gaseous Ti(OEt)4⁻, doublet, anion of: tetraethoxotitanium by ωB97X-D3(BJ) → stockholder (Hirshfeld) charge on Ti 0.48 e, least positive Hirshfeld charge on one ethoxo ligand -0.39 e, most positive Hirshfeld charge on one ethoxo ligand -0.36 e, Hirshfeld atomic spin population of titanium 0.89, lowest Hirshfeld spin population on one ethoxo ligand 0.02, highest Hirshfeld spin population on one ethoxo ligand 0.04
gaseous Ti(C5Me5)(OMe)3⁻, doublet, anion of: trimethoxo(pentamethylcyclopentadienyl)titanium by ωB97X-D3(BJ) → stockholder (Hirshfeld) charge on Ti 0.42 e, Hirshfeld charge on the pentamethylcyclopentadienyl ligand -0.37 e, Hirshfeld charge of the least positive methoxo (OCH₃) ligand -0.36 e, highest charge on one methoxido ligand from Hirshfeld population analysis -0.35 e, Hirshfeld atomic spin population of titanium 0.84, Hirshfeld spin population on the pentamethylcyclopentadienyl ligand 0.07
gaseous TiF4(SMe2), name: (dimethyl sulfide)tetrafluorotitanium by ωB97X-D3(BJ) → stockholder (Hirshfeld) charge on Ti 0.67 e, Hirshfeld net atomic charge on each fluorine -0.23 e, Hirshfeld charge on the dimethyl sulfide ligand 0.27 e
gaseous TiF2(OH), name: difluoro(hydroxo)titanium by ωB97X-D3(BJ) → stockholder (Hirshfeld) charge on Ti 0.72 e, Hirshfeld net atomic charge on each fluorine -0.27 e, Hirshfeld charge of the hydroxo ligand -0.17 e, Hirshfeld atomic spin population of titanium 0.99, unpaired spin population on each fluorine from Hirshfeld analysis 0.00, spin population (Hirshfeld) of the hydroxido ligand 0.01
gaseous TiOI, name: iodooxotitanium by ωB97X-D3(BJ) → stockholder (Hirshfeld) charge on Ti 0.69 e, stockholder (Hirshfeld) charge on O -0.44 e, stockholder (Hirshfeld) charge on I -0.25 e, Hirshfeld atomic spin population of titanium 1.04, Hirshfeld atomic spin population of oxygen -0.06, Hirshfeld atomic spin population of iodine 0.01
gaseous TiCl2(NH2)2⁺, doublet, cation of: diamidodichlorotitanium by ωB97X-D3(BJ) → stockholder (Hirshfeld) charge on Ti 0.60 e, Hirshfeld net atomic charge on each chlorine -0.04 e, minimum Hirshfeld charge of any NH2 ligand 0.14 e, max q_Hirshfeld(NH2 ligand) 0.33 e, Hirshfeld atomic spin population of titanium -0.13, unpaired spin population on each chlorine from Hirshfeld analysis 0.01
gaseous Ti(NH2)3, name: triamidotitanium by ωB97X-D3(BJ) → stockholder (Hirshfeld) charge on Ti 0.52 e, Hirshfeld charge per amido ligand -0.17 e, Hirshfeld atomic spin population of titanium 0.99, Hirshfeld spin population of each amido (NH₂) group 0.00
gaseous TiMe4⁻, doublet, anion of: tetramethyltitanium by ωB97X-D3(BJ) → stockholder (Hirshfeld) charge on Ti 0.39 e, sum of Hirshfeld atomic charges within each CH3 ligand -0.35 e, Hirshfeld atomic spin population of titanium 0.92, Hirshfeld spin population ρ_spin of each coordinated methyl group 0.02
gaseous TiI2, name: titanium diiodide by ωB97X-D3(BJ) → stockholder (Hirshfeld) charge on Ti 0.39 e, Hirshfeld net atomic charge on each iodine -0.19 e, Hirshfeld atomic spin population of titanium 1.97, unpaired spin population on each iodine from Hirshfeld analysis 0.01
gaseous TiO⁺, doublet, cation of: titanium monoxide by ωB97X-D3(BJ) → stockholder (Hirshfeld) charge on Ti 1.29 e, stockholder (Hirshfeld) charge on O -0.29 e, Hirshfeld atomic spin population of titanium 1.07, Hirshfeld atomic spin population of oxygen -0.07
gaseous Ti(OH)3⁺, singlet, cation of: trihydroxotitanium by ωB97X-D3(BJ) → stockholder (Hirshfeld) charge on Ti 1.08 e, partial charge per OH ligand by Hirshfeld partitioning -0.03 e
gaseous Ti(NH2)2(NMe2)⁺, singlet, cation of: diamido(dimethylamido)titanium by ωB97X-D3(BJ) → stockholder (Hirshfeld) charge on Ti 0.83 e, Hirshfeld charge per amido ligand -0.01 e, Hirshfeld charge of the dimethylamido group 0.18 e